| Compound | System | Theory | Remark | Result |
|---|---|---|---|---|
| gaseous Si(nPr)(OMe)3 | name: trimethoxy(propyl)silane | G0W0@ωB97X-D3(BJ)//ωB97X-D3(BJ) | - | binding energy of occupied level 13, counted from the highest, with levels of like energy grouped 15.5 eV; binding energy of occupied level 14, counted from the highest, with levels of like energy grouped 15.8 eV; binding energy of occupied level 15, counted from the highest, with levels of like energy grouped 15.9 eV; binding energy of occupied level 16, counted from the highest, with levels of like energy grouped 16.5 eV; binding energy of occupied level 17, counted from the highest, with levels of like energy grouped 16.5 eV; binding energy of occupied level 18, counted from the highest, with levels of like energy grouped 17.8 eV |
| SiO₂(101) (α-cristobalite, 4.9 single silanols/nm²) | band of the O-H stretch of weakly hydrogen-bonded OH bonded to Hf and Si (one mode per cell) at the reacting site after the step Al-O-H* + HfCl4 → Al-O-HfCl3* + HCl (earlier: AlMe3 monomer binds at O-H and loses Me as CH4, then H2O replaces the grafted group's Me with OH, releasing CH4 (twice)), lateral cell size 1.6 nm² | PBEsol | the product may have lower forms | average bond length for the stretching mode 1.002 Å |